1. first transition state in the aqueous cleavage of the Si-C bond of SiF3-C6H5 (a cluster model of a low-k film, as made or after a plasma) by water, 3 further explicit waters, in pure water, associative path; at this point: Si-O forms: ωB97M-V/SMD//B3LYP-D4 Si-C Wiberg bond order (bond to the leaving group) 0.77, central Si atomic charge (IAO) 1.96 e, intrinsic atomic orbital (IAO) charge of the departing carbon -0.46 e, forming-bond Si–O Wiberg index 0.23
2. rhodium (Fm-3m, #225), (111) cleavage with He occupying interstitial sites on the fracture plane, 4.0 He per nm² or 1 per 4 primitive cells of the plane, neutral cell, cut between atomic planes 2.19 Å apart: PBEsol on rescaled r2SCAN geometries (remark: not checked against measurements; may be of another magnetic state) change in unrelaxed cleavage energy per He atom with respect to the pristine crystal -3.36 eV, σ_max of the rigid traction–separation curve (estimated at the r²SCAN peak position) 20.2 GPa, relative change in peak traction compared with the pure crystal, estimated at the r2SCAN peak opening -46.7 %
3. interstitial Co in amorphous La2O3, mean over cells' lowest sites: HSE06 on r2SCAN geometries (remark: not checked against measurements; a learned potential made the glass; this method may prefer other sites) charge-state transition level (2+/+) referenced to the VBM 2.46 eV
4. rutile TiO2 (P42/mnm), F on O's site next to a vacancy of Ti, charge -3: r²SCAN Bader effective charge of an individual O atom at a distance of 3.2 Å from the defect center -1.02 e, average Bader charge of 3 Ti atoms 3.3 Å from the defect center 2.30 e, average Bader charge of 2 O atoms 3.6 Å from the defect center -1.18 e, Bader effective charge of an individual Ti atom at a distance of 3.7 Å from the defect center 2.31 e, Bader effective charge of an individual O atom at a distance of 3.7 Å from the defect center -1.18 e, Bader effective charge of an individual Ti atom at a distance of 3.9 Å from the defect center 2.30 e
5. Pt3Ge2 (platinum germanide) (Cmcm, #63): r²SCAN (remark: not checked against measurements; the lattice has imaginary phonons at 295 K in one or more functionals) SF, summed over both spins 23.5 Å⁻², average Fermi velocity 7.49 ×10⁵ m/s, electronic density of states at the Fermi energy, N(EF) 0.351 states/(eV atom)
6. bare Ag(111), ordered monolayer of the sulfonic acid C10H5F17O3S (R-SO3H → RSO3* + ½ H2, R = 1H,1H,2H,2H-perfluorodecyl): r2SCAN+rVV10 on rev-vdW-DF2 geometries (remark: this kind of calculation missed its lab check) most stable coverage by energy per molecule (among 2.32, 2.78 and 3.47) 3.47 molecules/nm²
7. ZrSiO4 (I41/amd), vacancy of Si, charge 0, spin 1, about C1 symmetry, nucleus: Zr with 8 O at 2.03 to 2.46 Å, 3.39 Å from the atom with the most spin: DD-PBE0 on HSE06 geometries (remark: a lower, rearranged state exists; the state is in doubt; the isotropic part is numerically unsure by about 3 MHz; the isotropic part lacks core polarization) isotropic component of the ⁹¹Zr hyperfine tensor -2.69 MHz
8. β-gallium oxide, Mo substituting for Ga, charge +2, spin 1/2, on the Ga site with 6 O at a mean 2.00 Å, about Cs symmetry, nucleus: Ga with 4 O at 1.82 to 1.91 Å, 3.52 Å from the atom with the most spin, mean of 2 alike: DD-PBE0 on HSE06 geometries (remark: the isotropic part lacks core polarization) isotropic hf interaction constant a of ⁶⁹Ga 8.79 MHz, anisotropic part (A∥ − a_iso)/2 of the ⁶⁹Ga hyperfine interaction 0.78 MHz
9. gas-phase reaction TaMe5 + H2S → TaMe4(SH) + CH4: transition-state theory on PBE0-D3(BJ) (remark: not checked against measurements; the barrier from the reactants' complex may be much higher) common logarithm of the pseudo-unimolecular rate constant in s⁻¹ at 200 °C with the co-reactant at 100 Pa -0.7, common logarithm of the pseudo-unimolecular rate constant in s⁻¹ at 300 °C with the co-reactant at 100 Pa -0.3, common logarithm of the pseudo-unimolecular rate constant in s⁻¹ at 400 °C with the co-reactant at 100 Pa 0.0
10. amorphous InGaZnO4 cooled from the melt at 3 K/ps, O atom (neighbours Ga at 1.90 Å (which has 4 O), Zn at 1.96 Å (4 O), Ga at 1.97 Å (4 O), Zn at 2.12 Å (5 O); 3.67 Å from the defect) at interstitial H (charge -1; as H on metal; nearest metals Zn at 1.6 Å, Ga at 1.7 Å, Zn at 3.0 Å, Ga at 3.2 Å and In at 3.3 Å): r²SCAN (remark: not checked against measurements; a learned potential made the glass; usually not the lowest form at this charge; without the cell's charged background, about 0.2 eV higher per unit of positive charge; with the core hole its sign may differ) initial-state contribution to the O 1s binding energy shift from the average over O atoms in the defect-free film 0.08 eV, initial-state O 1s core-level binding energy shift relative to the same atom in the defect-free structure -0.60 eV
11. O_i point defect near the interface of a-Al2O3 on a-SiO2, 5.5 Å into the amorphous Al2O3 from interface 2, bonded to 1 O at charge +2, bonded to 2 Al at charge -2: HSE (remark: one site in one model; this method missed its lab check) one third of the trace of the 17O hyperfine tensor A, atom with the most spin, charge state +1 -51.8 MHz
12. reaction Ir(MeCp)(chd)* → Ir(cyclo[CH2CHCHCHCHCH])(MeCp)* + H* on Ir(111) precovered with 5.6 CO per nm², 1.61 nm² cell, chd: 1,3-cyclohexadiene: harmonic transition-state theory on rev-vdW-DF2 (remark: this method missed its lab check on clean surfaces' barriers; includes a transfer of charge that depends on the cell, and is probably overstated; may be too fast, as any rise to the separated fragments isn't counted) log10 of the forward rate constant in s⁻¹ at 200 °C 12.5, log10 of the forward rate constant in s⁻¹ at 300 °C 12.4, log10 of the forward rate constant in s⁻¹ at 400 °C 12.4
13. gaseous NHBr, name: bromohydridonitrogen: binary-encounter-Bethe (BEB) theory on Hartree-Fock orbitals with an ωB97M-V threshold (remark: not checked against measurements) total ionisation cross section σ_ion for 12 eV electrons 0.283 Å², total ionisation cross section σ_ion for 15 eV electrons 1.06 Å²
14. wurtzite GaN with Ca on 16.7% of the cation sites and Zr on 16.7% of the cation sites, (0001) film at -2% biaxial strain, one quasi-random Ga32Ca8Zr8N48 cell: GGA-PBEsol (remark: not checked against measurements) electromechanical coupling coefficient k_t² 2.5 %
15. the gas-phase dissociative electron attachment e⁻ + ScH(NEtMe)2 → Sc(NEtMe)2 + H⁻: r2SCAN-D4//ωB97X-D3(BJ) (remark: not checked against measurements) thermodynamic threshold (T = 0 K) 2.39 eV
16. OH⁻-induced splitting of Si(GeH3)(OH)2-GeH3 (SiGe model cluster) at its Si–Ge bond under aqueous conditions, 2 further explicit waters, etchant at 1 mol/L, associative path: ωB97M-V/C-PCM//B3LYP-D4 (remark: this method missed its lab check; in ωB97M-V/SMD it lies below a neighboring minimum, so is no barrier from that side) Gibbs energy of the Si–Ge cleavage transition state (TS2) at 25 °C measured from the reactants at infinite separation -28.3 kJ mol⁻¹